First-principles data

PBEsol + transition-state theory with r2SCAN vibrations gives iridium monosilicide (IrSi) [Pnma] (0.2 at.% Si-rich) (remark: the same calculation in r2SCAN missed its lab check on diffusion in compounds; the perfect crystal would probably distort at 0 K; a lower path may exist; the crystal distorts easily, so it may depend on the cell; may not be converged with the cell's size) an activation energy for net-transport (not tracer) diffusion of Ir along the b axis at 300 °C of 2.63 eV, a log10 of the mass-transport (non-tracer) diffusion coefficient of Ir along the b axis in cm²/s at 100 °C of -41.9, a log10 of the mass-transport (non-tracer) diffusion coefficient of Ir along the b axis in cm²/s at 300 °C of -29.5 and a log10 of the mass-transport (non-tracer) diffusion coefficient of Ir along the b axis in cm²/s at 400 °C of -26.1.